With optB88-vdW//rev-vdW-DF2, we obtain for the reaction IrCp(CO)2* + O* → IrCp(CO)* + CO2* on Ir(111) precovered with 7.4 O per nm² (1.61 nm² cell) (remark: the same calculation in rev-vdW-DF2 missed its lab check on clean surfaces' barriers; the barrier may be far too high, as the path may not begin at the reactant's lowest pose; it binds differently on the clean surface; the clean surface's cell may differ in width; the clean surface's value is doubtful) a change in apparent activation energy relative to the clean surface, both measured from the gas phase of 2.19 eV.
Calculations on the reaction Rh(MeCp)(chd)* → Rh(chd)* + (MeCp)* on Rh(111) precovered with 7.6 CO per nm² (1.57 nm² cell, chd: 1,3-cyclohexadiene) with r2SCAN+rVV10//rev-vdW-DF2 (remark: the same calculation in rev-vdW-DF2 missed its lab check on clean surfaces' barriers; the clean surface's value is doubtful; the saddle is mainly another motion than the bond's breaking; the slab's lower magnetic state isn't used) yield a change in apparent activation energy relative to the clean surface, both measured from the gas phase of -0.93 eV.
Calculations on the reaction HI* → H* + I* on Ru(0001) precovered with 1.9 (EtCp) per nm² (1.59 nm² cell) with optB88-vdW//rev-vdW-DF2 (remark: the same calculation in rev-vdW-DF2 missed its lab check on clean surfaces' barriers; the clean surface's value is doubtful; the clean surface's cell may differ in width) yield a change in apparent activation energy relative to the clean surface, both measured from the gas phase of 0.25 eV.
With RPBE//rev-vdW-DF2, we obtain for the reaction MoH2Cp2* → MoH2(cyclo[CCHCHCHCH])(Cp)* + H* on Mo(321) precovered with 10.8 NH per nm² (1.67 nm² cell) (remark: it binds differently on the clean surface) a change in apparent activation energy relative to the clean surface, both measured from the gas phase of 4.57 eV.
Calculations on SiH2I2* → SiHI2* + H* on O-precovered, Si-terminated Mo3Si(110) (17.0 O/nm²) (1.35 nm² cell) with optB88-vdW//rev-vdW-DF2 (remark: the same calculation in rev-vdW-DF2 missed its lab check on clean surfaces' barriers; the layer has a lower arrangement that the search missed; the barrier may be too high, as the path starts above the reactants' lowest state; the saddle has no imaginary mode on a rigid slab; the surface itself rearranges; counts from the reactant's rearranged layer; the top may be too high, as its layer is in a higher form than the reactant's; the search may have missed a lower arrangement of the layer; may include a further rebuilding of the surface; the saddle is mainly another motion than the bond's breaking; it binds differently on the clean surface) yield a change in apparent activation energy relative to the clean surface, both measured from the gas phase of 1.54 eV.
Calculations on the reaction Cu(dmap)2* + H* → Cu(dmap)* + Hdmap* on Al-terminated θ-CuAl2(001) precovered with 16.4 H per nm² (1.83 nm² cell, Hdmap: 1-dimethylamino-2-propanol, dmap: 1-dimethylamino-2-propoxide) with r2SCAN+rVV10//rev-vdW-DF2 (remark: the same calculation in rev-vdW-DF2 missed its lab check on clean surfaces' barriers; the barrier may be far too high, as the path may not begin at the reactant's lowest pose; the surface itself rearranges; the layer rearranges into a higher form than its reference, and a lower one may exist; may include a further rebuilding of the surface; the clean surface was searched harder than the layer; the clean surface's cell may differ in width; the clean surface's value is doubtful) yield a change in apparent activation energy relative to the clean surface, both measured from the gas phase of 2.75 eV.
Calculations on Si3H8(ads) → SiH3SiH2SiH2(ads) + H(ads) over EtCp-precovered (1.9 per nm²) Ni/Si-terminated NiSi(111) (1.54 nm² cell) with RPBE//rev-vdW-DF2 (remark: a lower path, on which other bonds change too, may exist; the clean surface's value is doubtful; the clean surface's cell may differ in width) yield a change in apparent activation energy relative to the clean surface, both measured from the gas phase of 1.09 eV.